DFT results

With DFT (r2SCAN), we obtain for Bi impurity in strained Si(001) under Br (ε = +2.6%, Δμ_Br = −0.45 eV) a surface energy per unit area of 0.753 J m⁻², a potential at the clearing threshold of -1.11 eV, a margin to a phase boundary of 0.63 eV and a segregation energy (E_segr) of -1.92 eV.

Calculations on Ge impurity in strained Si(001) under As (ε = +1%, Δμ_As = −0.05 eV) with DFT (r2SCAN) yield a surface energy per unit area of 0.500 J m⁻², a potential at the clearing threshold of -0.936 eV, a mean value of the surface stress of 1.95 N/m, a margin to a phase boundary of 0.89 eV and a segregation energy (E_segr) of -0.0166 eV.